Calculated properties

Q: What does r2SCAN on r2SCAN+rVV10 geometries give for a surface W atom (bonded to 10 W, and to I of the adsorbate; level with the adsorbate-free surface's top heavy atom; one of 3 alike) beside reacted EtI (split into C2H5 (on W) and I (on W)) on bare W(110) (coverage 0.88 per nm²) (remark: other products may be lower)?
A: The ground-state QTAIM charge of W is 0.04 e, the Bader charge of W with the core hole (hole charge included) is -0.54 e and the initial-state W 4f7/2 CLS range over like atoms (max − min) is 0.06 eV.